Simulation summary

We ran r²SCAN on an K atom occupying an Ta site in amorphous Ru₃₇Ta₃₇N₂₆ (mean over sites) (remark: not checked against measurements; a learned potential made the glass; only 1 site gave a value; sites were chosen for an easy hop of the host's atom) and found that its Em into a neighbouring V_Ta is 0.31 eV and its vacancy-assisted diffusion activation energy measured from the Ta self-diffusion value (difference of migration barriers, less the binding to the vacancy) is -1.22 eV.
We ran PBEsol on r²SCAN geometries on an Sb atom occupying an Ta site in amorphous Ru₅₀Ta₅₀ (mean over sites) (remark: not checked against measurements; a learned potential made the glass; only 2 sites gave a value; sites were chosen for an easy hop of the host's atom) and found that its Em into a neighbouring V_Ta is 0.27 eV.